Calculated properties

| compound | space group | functional | remark | static dielectric constant | experiment |
|---|---|---|---|---|---|
| SnGe₂SiO₈ | Imm2 | PBEsol | - | 15.2 | - |
| MgZnSi₂As₄ | I4̄ | PBEsol | doubtful | 13.7 | - |
| MgZn4O5 | Imm2 | r2SCAN | - | 8.2 | - |
| Zn₄TeS₃ | P4̄3m | PBEsol | doubtful | 10.1 | - |
| Zr3TiO8 | I-42m | PBEsol | - | 42.6 | - |
| SnGe2N4 | I-42d | r2SCAN | - | 14.3 | - |
| Al₂AsP | P4̄m2 | PBE | doubtful | 11.0 | - |
| Ca₄Te₃Se | Pm3̄m | PBEsol | - | 14.5 | - |
| Hf₂ZrTiO₈ | I4̄ | PBEsol | - | 42.1 | - |
| Sc₃Ga₂N₅ | C2/m | PBEsol | - | 81.0 | - |
| Cs₂AgBi | Cmcm | PBE | doubtful | 13.4 | - |
| greenockite (CdS) | - | PBE | doubtful | 10.0 | static permittivity = 8.9 (300 K) |
| CsRbSnCl₆ | F4̄3m | PBEsol | - | 7.4 | - |
| PbSbAsO₆ | P312 | PBE | - | 18.7 | - |
| Sr₂TeS | P4/mmm | PBEsol | - | 18.8 | - |
| Ga₄AlPAs₄ | I4̄m2 | PBEsol | doubtful | 14.6 | - |
| SiGeO₄ | I4₁md | PBEsol | - | 12.7 | - |
| Li4Na3AgS4 | P-43m | PBE | - | 10.2 | - |
| zinc-blende ZnSe | F4̄3m | PBE | doubtful | 10.8 | static permittivity = 9.1 (unclamped) |
| HfZrTi₂O₈ | P1 | PBE | - | 26.5 | - |
| CsKMg₂F₆ | Fm3̄m | PBEsol | - | 7.5 | - |
| Li₄SeS | P4/mmm | PBE | - | 8.1 | - |
| HfTiO4 | P2/c | PBE | - | 25.7 | HfTiO4 (phase not stated): static permittivity = 34.6 (ceramic, furnace-cooled (low) form) |
| TiSnGeSiO₈ | P1 | r2SCAN | - | 5.3 | - |